LDA gives tetragonal SnGe₂Si₅ (space group P4̄2m, No. 111) a volume of 21.9 Å³/atom. r²SCAN gives tetragonal SrAl₆ (space group P4/mmm, No. 123) a calculated electronic band gap of 0.00 eV. r²SCAN+SOC predicts that the (11-20) surface of CaPtAs (space group P-6m2) (8.4 Å film) (remark: doubtful: it includes the strain energy of another functional's geometry) has an E_surf of 1.05 J m-2. r²SCAN+rVV10 predicts that Ba substituting for Rb (10-fold site) in Rb5CoTeO2 (space group P4/mmm) (1 in 20) has a substitution energy E_sub of -0.26 eV. SCAN0 gives cubic ZnTa₂N₄ (space group Fd3̄m, No. 227) a calculated electronic band gap of 1.94 eV. r²SCAN predicts that a (010)-oriented monoclinic V₂IrTe₆ surface (space group C2/m, No. 12) (d_slab = 4.0 Å) has a N(E) within ~0.2 eV of E_F of 0.496 states/eV per atom, a spin polarization near E_F of 32.00 % and a largest on-site spin moment of 1.695 Bohr magnetons. LDA gives a (100)-oriented tetragonal VGa₃ surface (space group I4/mmm, No. 139) (d_slab = 3.7 Å) (remark: doubtful) a spin polarization near E_F of 8.89 %. r²SCAN+SOC predicts that a neutral Rh-on-Hf antisite in HfRh2Zn (space group Fm-3m) (32-atom cell, from the pure elements) (remark: doubtful: it includes the strain energy of another functional's geometry) has a formation energy E_f of 3.19 eV. HSEsol predicts that cubic SrLaCoH₆ (space group F4̄3m, No. 216) has a N(E) within ~0.4 eV of E_F of 0.023 states/eV per atom and a spin polarization near E_F of 65.59 %. PET-MAD-S 1.6 (machine-learned potential) gives the (11-20) surface of Sc4Au3In (space group R-3m) (4.8 Å film) an E_surf of 1.15 J m-2. r²SCAN predicts that a neutral Ir vacancy (site 1 of 2) in Ti6Ir7Al16 (space group Fm-3m) (29-atom cell) has an average nearest-neighbor outward relaxation at the defect site of -0.015 Å and a max. displacement of host atoms of 0.032 Å. vdW-DF2 predicts that tetragonal YNbSi (space group I4/mmm, No. 139) has a N(E) within ~0.2 eV of E_F of 1.151 states/eV per atom.